| crystal | space group | system | functional | remark | result | experiment |
|---|---|---|---|---|---|---|
| Ti2MoZr6N3 | C2/m | -1% uniaxial strain along [010] | PBEsol | - | lowest zone-center optical phonon frequency (negative if imaginary) 79.98 cm⁻¹ | - |
| anti-ThCr2Si2-type Gd2BiO2 | - | -0.5% uniaxial strain along [001] | PBEsol | - | net magnetic moment μ 2.79 Bohr magnetons per atom | - |
| K2HfH6 | P-62m | +1.5% biaxial strain in the (0001) plane | HSE06 | - | calculated VBM–CBM gap 4.92 eV | - |
| MgRuO4 | Pnc2 | - | HSE06 | doubtful: it relaxed to a cell whose proportions differ from the given one's by over 8% | ΔEf -1.30 eV/atom | - |
| chalcopyrite ZnSnP2 | I-42d | - | SCAN+rVV10 | - | calculated VBM–CBM gap 1.14 eV | band gap 1.45 eV (chalcopyrite, 300 K, direct, undoped) |
| SrLi2S2 | P-3m1 | - | vdW-DF3-opt2 | - | atomic volume 20.1 Å³/atom | - |
| ordered HgSi0.25Ge0.75Te | P3m1 | - | HSE06 | doubtful: it includes the strain energy of another functional's geometry | ΔEf 0.06 eV/atom | - |
| SrCoO2 | P3121 | - | rev-vdW-DF2 | - | near-Fermi-level density of states (DOS, window half-width ≈ 0.4 eV) 0.638 states/eV per atom; spin polarization ratio near the Fermi energy -91.76 %; maximum spin magnetic moment on a single atom 2.409 μB | - |